Simulation summary

| Crystal | Symmetry | Functional | Bulk modulus K [GPa] |
|---|---|---|---|
| Pu₄Tc₇Ge₆ | Im3̄m, cubic | PBEsol | 173 |
| CuAu3Al2 | Pmn21 | LDA | 163 |